DFT results

| crystal | case | functional | remark | ¹⁷O NMR quadrupolar coupling parameter C_Q [MHz] |
|---|---|---|---|---|
| amorphous form of InGaZnO4 | O atom (bonded to 1 In, 2 Ga and 1 Zn; 3.16 Å from the defect) at an O vacancy (charge 0; the missing O was bonded to 2 In and 1 Ga; nearest metals Ga at 1.7 Å, In at 1.9 Å, In at 2.7 Å, In at 3.5 Å and In at 3.6 Å) | HSE06 on r2SCAN geometries | such values missed their lab check; a learned potential made the glass | 4.30 |